Simulation summary

1. HfGeH (space group C2/m): DFT (r2SCAN) volume 13.7 Å³/atom
2. Hf5C4N (space group C2/m): DFT (r2SCAN) calculated density 12.86 g/cm3, signed distance to the hull of all other phases (positive above) 1 meV atom⁻¹, energy of cohesion 8.05 eV/atom, density of states at the Fermi level 0.14 per eV per atom
3. MoCaO₃ (space group Pnma): HSE06, on the structure from r2SCAN+U, of the electrons alone, at long wavelengths Δn 0.146, index of refraction (n) 2.573
4. ilmenite cadmium metastannate: AMSET (on r2SCAN's bands) electron drift mobility in the photodiode 244.8 cm² V⁻¹ s⁻¹, hole mobility in the photodiode 4.8 cm² V⁻¹ s⁻¹
5. (001)-oriented NiMoB₂ surface (space group Pnma), no spin: DFT (r2SCAN) surface energy per unit area 2.23 J m⁻²
6. alpha-Sr2VO4 (space group I4/mmm): DFT (PBEsol) e-ph-limited resistivity at 300 K, minimised over current direction 26.83 μΩ cm
7. (21-30)-oriented SnHfSc surface (space group P6₃/mmc): DFT (r2SCAN) work function φ 3.68 eV
8. SnPdLu (space group P-62m): DFT (r2SCAN) compression modulus 105 GPa
9. calcite-type aluminum orthoborate: Boltzmann equation in r2SCAN off-diagonal share of the lattice thermal conductivity at 300 K from r2SCAN Boltzmann transport 1.04 %, ratio of κ_L in the most conductive direction to that in the least conductive at 300 K (Boltzmann transport, r²SCAN) 1.06, lattice contribution to the thermal conductivity along the least conducting axis at 300 K, calculated by solving the BTE with the r²SCAN functional 42.54 W/m·K, r2SCAN Boltzmann-equation mean phonon linewidth relative to frequency at 300 K 0.55 %, κ_l,avg at T = 300 K (r²SCAN) 44.3 W/m·K
10. Sc₄BS₃ (space group R-3m): DFT-LDA shear modulus μ 52 GPa, Young's modulus (Y) 136 GPa
11. GaZnAgSe₃ (space group Cm): Boltzmann equation in r2SCAN+rVV10 off-diagonal share of the lattice thermal conductivity at 300 K from r2SCAN Boltzmann transport 5.62 %, ratio of κ_L in the most conductive direction to that in the least conductive at 300 K (Boltzmann transport, r²SCAN) 1.59, lattice contribution to the thermal conductivity along the least conducting axis at 300 K, calculated by solving the BTE with the r²SCAN functional 1.47 W/m·K, r2SCAN Boltzmann-equation mean phonon linewidth relative to frequency at 300 K 3.37 %, directionally averaged lattice thermal conductivity κ_L at 300 K from the r2SCAN phonon BTE 1.84 W/m·K
12. (101)-oriented RhCoAs surface (space group Pnma): DFT (r2SCAN) surface energy per unit area 1.22 J m⁻²
13. monoclinic silver carbonate: r2SCAN+rVV10 shear modulus μ 19 GPa, Young's modulus (Y) 52 GPa
14. Nb₄SiSb₂ (space group I4/mcm): r2SCAN+rVV10 compression modulus 136 GPa
15. MnBr₄ (space group C2/c): r2SCAN+U+rVV10 calculated density 4.54 g/cm3, signed distance to the hull of all other phases (positive above) 167 meV atom⁻¹, density of states at the Fermi level 0.42 per eV per atom
16. (11-28)-oriented SnCdGd surface (space group P6₃/mmc): DFT (r2SCAN) work function φ 4.00 eV
17. Ga₄GeSb₂Te (space group I-4), temperature: 300: Boltzmann equation in the hybrid HSE06 average lattice thermal conductivity at 300 K (HSE06) 12.7 W/m·K, smallest principal value of the HSE06 BTE lattice thermal conductivity tensor at 300 K 11.19 W/m·K, κ_L,max/κ_L,min at 300 K (HSE06, BTE) 1.20, avg. phonon linewidth/frequency (300 K, BTE, HSE06) 0.70 %, proportion of lattice thermal conductivity due to interband phonon tunnelling at 300 K (Boltzmann transport, HSE06) 1.00 %
18. CaGeSe₂ (space group Pm): r2SCAN+rVV10 ΔE_f -1.25 eV/atom
19. SnHgK₂Te₄ (space group I-42m): hybrid DFT (HSE06) volume 35.5 Å³/atom
20. HfB2O5 (space group P21/c): Boltzmann equation in r2SCAN off-diagonal share of the lattice thermal conductivity at 300 K from r2SCAN Boltzmann transport 3.54 %, ratio of κ_L in the most conductive direction to that in the least conductive at 300 K (Boltzmann transport, r²SCAN) 1.29, minimum over directions of the r2SCAN lattice thermal conductivity (LTC) at 300 K 11.8 W/m·K, r2SCAN Boltzmann-equation mean phonon linewidth relative to frequency at 300 K 0.88 %, directionally averaged lattice thermal conductivity κ_L at 300 K from the r2SCAN phonon BTE 12.94 W/m·K
21. GaSrGe (space group P6₃/mmc): r2SCAN, from the Fermi surface mean plasma frequency 2.83 eV
22. CdK₂GeTe₄ (space group I-42m): r2SCAN+rVV10 compression modulus 22 GPa
23. Al₃Mn (space group I4/mmm): r2SCAN+rVV10 magnetic moment 0.00 Bohr magnetons per atom
24. ZnSrOSe (space group P6₃mc), temperature: 300: Boltzmann equation in PET-MAD, on a structure that the potential relaxed and DFT didn't off-diagonal share of the lattice thermal conductivity at 300 K in an MLIP-based BTE calculation 1.41 %, relative contribution of four-phonon processes to the scattering of heat-carrying modes at 300 K, from the Boltzmann transport equation with a machine-learned potential 9.3 %, κ-weighted median phonon MFP (MLIP, BTE, 300 K) 19.1 nm, κ_ph(300 K) along a from Boltzmann transport with a machine-learned force field 5.94 W/m·K, κ_L along b at 300 K (BTE, MLIP) 5.94 W/m·K, κ_L,c(300 K) from MLIP + phonon BTE 3.50 W/m·K